First-principles data

Ir8 Mo1 [I4/mmm, tetragonal] / vdW-DF (remark: doubtful: it includes the strain energy of another functional's geometry) / formation enthalpy: -0.12 eV/atom
BaPt2CuAu2 [Cccm] / r2SCAN+SOC / formation enthalpy: -0.42 eV/atom
Fe3 Ni3 Pd2 Pt2 [P4mm, tetragonal] / PBEsol / formation enthalpy: -0.04 eV/atom
ordered In0.8Ga0.2As0.2Sb0.8 [Imm2, orthorhombic] / PET-MAD-S 1.6 (machine-learned potential) / formation enthalpy: -0.25 eV/atom